Calculated properties

DFT-r2SCAN predicts that O interstitial (O_i) near the interface, m-HfO$_{2}$(001) on a-SiO$_{2}$ (0.3 Å into the monoclinic HfO2 from interface 2, bonded to 2 O at charge +2, bonded to 2 Hf + 1 Si at charge -2) (remark: one site in one model; the same calculation in HSE06 missed its lab check) has a transition level above valence band of monoclinic HfO2 (0/-2) of 1.69 eV.